At the HSE06 on r²SCAN+rVV10 geometries level, P42/nmc tetragonal HfO2, Er on 6.25% of cation sites, compensating O vacancies on 1.56% of O sites (cell and ions relaxed to zero stress, single Hf30Er2O63 SQS cell) (remark: not checked against measurements; 4f levels left out) shows a highest filled level relative to the polar Pca21 phase's (aligned at the anions) of -0.10 eV and a lowest empty level relative to the polar Pca21 phase's (aligned at the anions) of 1.04 eV.

According to HSE06 on r²SCAN+rVV10 geometries, Pbca-phase Hf0.5Zr0.5O2:Sc (Sc on 6.25% of cation sites) with compensating vacancies on 1.56% and further uncompensated vacancies on 3.12% of O sites (cell and ions relaxed to zero stress, single Hf15Zr15Sc2O61 SQS cell) (remark: not checked against measurements) has a highest filled level relative to the polar Pca21 phase's (aligned at the anions) of 0.26 eV and a lowest empty level relative to the polar Pca21 phase's (aligned at the anions) of -0.38 eV.

According to HSE06 on r²SCAN+rVV10 geometries, antipolar orthorhombic (Pbca) HfO2 with Ce on 12.5% of the cation sites, with the dopants clustered on neighbouring sites (stress-free, Hf28Ce4O64 cell) (remark: not checked against measurements) has a highest filled level relative to the polar Pca21 phase's (aligned at the anions) of -0.11 eV and a lowest empty level relative to the polar Pca21 phase's (aligned at the anions) of 0.00 eV.

According to HSE06 on r²SCAN+rVV10 geometries, defective monoclinic HfO2 (P21/c) containing non-charge-compensated O vacancies, 3.12% of O sites (fully relaxed Hf32O62 supercell) (remark: not checked against measurements) has a highest filled level relative to the polar Pca21 phase's (aligned at the anions) of 0.36 eV and a lowest empty level relative to the polar Pca21 phase's (aligned at the anions) of 0.15 eV.

At the HSE06 on r²SCAN+rVV10 geometries level, Hf0.5Zr0.5O2 in the centrosymmetric orthorhombic Pbcn structure with gadolinium substituting for 6.25% of the cations and fluorine for 3.12% of the anions (cell and ions relaxed to zero stress, single Hf15Zr15Gd2O62F2 SQS cell) (remark: not checked against measurements; 4f levels left out) shows a highest filled level relative to the polar Pca21 phase's (aligned at the anions) of -0.34 eV and a lowest empty level relative to the polar Pca21 phase's (aligned at the anions) of 0.21 eV.

According to HSE06 on r²SCAN+rVV10 geometries, oxygen-deficient monoclinic HfO2 (P21/c) with Al at a cation fraction of 12.5%, compensating vacancies at 3.12% of the oxygen positions and plane-by-plane dopant filling of contiguous cation planes normal to the polar cell's b axis (fully relaxed Hf28Al4O62 supercell) (remark: not checked against measurements) has a highest filled level relative to the polar Pca21 phase's (aligned at the anions) of 0.16 eV and a lowest empty level relative to the polar Pca21 phase's (aligned at the anions) of 0.29 eV.

According to HSE06 on r²SCAN+rVV10 geometries, antipolar orthorhombic Pbca Hf0.25Zr0.75O2 with an uncompensated oxygen-vacancy concentration of 6.25% of O sites (cell and ions relaxed to zero stress, single Zr24Hf8O60 SQS cell) (remark: not checked against measurements) has a highest filled level relative to the polar Pca21 phase's (aligned at the anions) of -0.47 eV and a lowest empty level relative to the polar Pca21 phase's (aligned at the anions) of 0.02 eV.

According to HSE06 on r²SCAN+rVV10 geometries, monoclinic (P21/c) Hf0.5Zr0.5O2 with Gd on 3.12% of cation sites and F on 1.56% of anion sites (cell and ions relaxed to zero stress, single Zr16Hf15GdO63F SQS cell) (remark: not checked against measurements; 4f levels left out) has a highest filled level relative to the polar Pca21 phase's (aligned at the anions) of 0.01 eV and a lowest empty level relative to the polar Pca21 phase's (aligned at the anions) of -0.27 eV.

According to HSE06 on r²SCAN+rVV10 geometries, the nonpolar orthorhombic Pbcn polymorph of HfO2 at an Ti cation fraction of 18.8% (cell and ions relaxed to zero stress, single Hf26Ti6O64 SQS cell) (remark: not checked against measurements) has a highest filled level relative to the polar Pca21 phase's (aligned at the anions) of -0.34 eV and a lowest empty level relative to the polar Pca21 phase's (aligned at the anions) of 0.25 eV.

According to HSE06 on r²SCAN+rVV10 geometries, m-HfO2 (P21/c) with Ce on 6.25% of cation sites, arranged so the dopants fill neighbouring cation planes in turn, the planes normal to the polar phase's b axis (fully relaxed Hf30Ce2O64 supercell) (remark: not checked against measurements) has a highest filled level relative to the polar Pca21 phase's (aligned at the anions) of 0.02 eV and a lowest empty level relative to the polar Pca21 phase's (aligned at the anions) of 0.05 eV.

At the HSE06 on r²SCAN+rVV10 geometries level, HfO2 in the monoclinic P21/c phase with cation-site fractions of 6.25% Gd and 6.25% Sc and a compensating O-site vacancy fraction of 3.12% (cell and ions relaxed to zero stress, single Hf28Gd2Sc2O62 SQS cell) (remark: not checked against measurements; 4f levels left out) shows a highest filled level relative to the polar Pca21 phase's (aligned at the anions) of -0.05 eV and a lowest empty level relative to the polar Pca21 phase's (aligned at the anions) of 0.31 eV.

According to HSE06 on r²SCAN+rVV10 geometries, HfO2 in the tetragonal P42/nmc structure with Y replacing 6.25% of the cations and F replacing 3.12% of the anions (cell and ions relaxed to zero stress, single Hf30Y2O62F2 SQS cell) (remark: not checked against measurements; the tetragonal cell is distorted, and is tetragonal only on average) has a highest filled level relative to the polar Pca21 phase's (aligned at the anions) of -0.07 eV and a lowest empty level relative to the polar Pca21 phase's (aligned at the anions) of 0.02 eV.

At the HSE06 on r²SCAN+rVV10 geometries level, tetragonal (P42/nmc) HfO2 with La on 3.12% of the cation sites, Al on 3.12% of the cation sites and compensating vacancies on 1.56% of the O sites (stress-free, one quasi-random Hf30LaAlO63 cell) (remark: not checked against measurements; the tetragonal cell is distorted, and is tetragonal only on average) shows a highest filled level relative to the polar Pca21 phase's (aligned at the anions) of -0.03 eV and a lowest empty level relative to the polar Pca21 phase's (aligned at the anions) of 0.72 eV.

According to HSE06 on r²SCAN+rVV10 geometries, the antipolar Pbca phase of Hf0.5Zr0.5O2 with Sm substituted on 18.8% of the cation sites and 4.69% of the O sites vacant for charge compensation (cell and ions relaxed to zero stress, single Hf13Zr13Sm6O61 SQS cell) (remark: not checked against measurements; the polar phase is strongly distorted; a more distorted form of the stress-free polar phase is lower; the antipolar phase is strongly distorted; 4f levels left out) has a highest filled level relative to the polar Pca21 phase's (aligned at the anions) of -0.05 eV and a lowest empty level relative to the polar Pca21 phase's (aligned at the anions) of -0.02 eV.

According to HSE06 on r²SCAN+rVV10 geometries, the antipolar Pbca phase of HfO2 with Bi substituted on 12.5% of the cation sites and 3.12% of the O sites vacant for charge compensation (cell and ions relaxed to zero stress, single Hf28Bi4O62 SQS cell) (remark: not checked against measurements) has a highest filled level relative to the polar Pca21 phase's (aligned at the anions) of 0.14 eV and a lowest empty level relative to the polar Pca21 phase's (aligned at the anions) of 0.17 eV.

According to HSE06 on r²SCAN+rVV10 geometries, P21/c HfO2 with 18.8% of the cations replaced by Sn (cell and ions relaxed to zero stress, single Hf26Sn6O64 SQS cell) (remark: not checked against measurements) has a highest filled level relative to the polar Pca21 phase's (aligned at the anions) of 0.09 eV and a lowest empty level relative to the polar Pca21 phase's (aligned at the anions) of -0.09 eV.

According to HSE06 on r²SCAN+rVV10 geometries, tetragonal (P42/nmc) HfO2 with Y on 18.8% of the cation sites and compensating vacancies on 4.69% of the O sites (stress-free, one quasi-random Hf26Y6O61 cell) (remark: not checked against measurements; the polar phase is strongly distorted; the tetragonal cell is distorted, and is tetragonal only on average; nearer to cubic than to tetragonal) has a highest filled level relative to the polar Pca21 phase's (aligned at the anions) of 0.05 eV and a lowest empty level relative to the polar Pca21 phase's (aligned at the anions) of 0.36 eV.

At the HSE06 on r²SCAN+rVV10 geometries level, (Sc, Nb) co-doped monoclinic ZrO2 (P21/c) with 6.25% Sc and 6.25% Nb on the cation sites (cell and ions relaxed to zero stress, single Zr28Sc2Nb2O64 SQS cell) (remark: not checked against measurements) shows a highest filled level relative to the polar Pca21 phase's (aligned at the anions) of -0.01 eV and a lowest empty level relative to the polar Pca21 phase's (aligned at the anions) of -0.10 eV.

At the HSE06 on r²SCAN+rVV10 geometries level, oxygen-deficient monoclinic HfO2 (P21/c) with Al at a cation fraction of 6.25%, compensating vacancies at 1.56% of the oxygen positions and plane-by-plane dopant filling of contiguous cation planes normal to the polar cell's b axis (fully relaxed Hf30Al2O63 supercell) (remark: not checked against measurements) shows a highest filled level relative to the polar Pca21 phase's (aligned at the anions) of 0.09 eV and a lowest empty level relative to the polar Pca21 phase's (aligned at the anions) of 0.06 eV.

According to HSE06 on r²SCAN+rVV10 geometries, non-polar orthorhombic HfO2 (space group Pbcn) doped with 6.25 cat.% Al and charge-balanced by oxygen vacancies on 1.56% of oxygen sites (cell and ions relaxed to zero stress, single Hf30Al2O63 SQS cell) (remark: not checked against measurements) has a highest filled level relative to the polar Pca21 phase's (aligned at the anions) of -0.27 eV and a lowest empty level relative to the polar Pca21 phase's (aligned at the anions) of -0.16 eV.

At the HSE06 on r²SCAN+rVV10 geometries level, Y-substituted m-phase Hf0.5Zr0.5O2 (P21/c) with an Y cation fraction of 18.8% and a compensating O-vacancy fraction of 4.69% (cell and ions relaxed to zero stress, single Hf13Zr13Y6O61 SQS cell) (remark: not checked against measurements; the polar phase is strongly distorted; a more distorted form of the stress-free polar phase is lower) shows a highest filled level relative to the polar Pca21 phase's (aligned at the anions) of -0.07 eV and a lowest empty level relative to the polar Pca21 phase's (aligned at the anions) of -0.21 eV.

According to HSE06 on r²SCAN+rVV10 geometries, Hf0.5Zr0.5O2 in the monoclinic P21/c phase with cation-site fractions of 6.25% La and 6.25% Sc and a compensating O-site vacancy fraction of 3.12% (cell and ions relaxed to zero stress, single Hf14Zr14La2Sc2O62 SQS cell) (remark: not checked against measurements; the polar phase is strongly distorted) has a highest filled level relative to the polar Pca21 phase's (aligned at the anions) of 0.02 eV and a lowest empty level relative to the polar Pca21 phase's (aligned at the anions) of 0.12 eV.

At the HSE06 on r²SCAN+rVV10 geometries level, antipolar orthorhombic (Pbca) Hf0.5Zr0.5O2 co-doped with 12.5 cat.% Y and 12.5 cat.% Ta (cell and ions relaxed to zero stress, single Hf12Zr12Y4Ta4O64 SQS cell) (remark: not checked against measurements) shows a highest filled level relative to the polar Pca21 phase's (aligned at the anions) of -0.05 eV and a lowest empty level relative to the polar Pca21 phase's (aligned at the anions) of -0.15 eV.

At the HSE06 on r²SCAN+rVV10 geometries level, the antipolar Pbca phase of ZrO2 with Gd substituted on 12.5% of the cation sites and 3.12% of the O sites vacant for charge compensation (cell and ions relaxed to zero stress, single Zr28Gd4O62 SQS cell) (remark: not checked against measurements; a more distorted form of the stress-free polar phase is lower; 4f levels left out) shows a highest filled level relative to the polar Pca21 phase's (aligned at the anions) of -0.06 eV and a lowest empty level relative to the polar Pca21 phase's (aligned at the anions) of 0.13 eV.